Computed values

compound, space group, theory, lowest optical phonon at the zone centre (negative if imaginary) [cm⁻¹]
beta-platinic oxide, "Pnnm, orthorhombic", SG4, 178.4
Au₂ZnSiSe₂S₂, "C2, monoclinic", PBEsol, -29.54